| compound | symmetry | system | theory | calculated bandgap energy [eV] |
|---|---|---|---|---|
| Y2AlN3 | C2/m, No. 12 | - | evGW0@r2SCAN | 1.33 |
| Ir4RhAl5(110) | P4/mmm, No. 123 | 6.3 Å slab | DFT-LDA | 0.00 |
| SbSeO | C2, No. 5 | ultrathin sheet, 4-layer | HLE17 | 1.63 |
| In2AlAs3 | C2, No. 5 | - | HSE06 hybrid DFT | 1.10 |